Formula  Method  Result
Rh2P(110) on top of CdZnTe2(100) [zincblende (110)]  r2SCAN+rVV10  shortest nearest-neighbor distance across the interface 2.62 Å; interfacial dipole energy 0.378 eV
P21/c La2SiO5(010) on Fm-3m CaTe(100)  r2SCAN+rVV10  work of separation W_sep 0.625 J/m^2; shortest nearest-neighbor distance across the interface 2.19 Å; interfacial dipole energy -0.461 eV
ZrS3/MgAl2Se4 heterobilayer  r2SCAN+rVV10 with HSE06 band edges  conduction band offset E_c(top layer) − E_c(bottom layer) -1.28 eV
Sn0.09375Si0.90625/Si heterostructure, strained to Sn0.09375Si0.90625 (001)  HSE06 + SOC  conduction band offset E_c(second layer) − E_c(first layer) -0.193 eV; valence band offset E_v(first layer) − E_v(second layer) 0.152 eV; theoretical E_g(second layer) 0.811 eV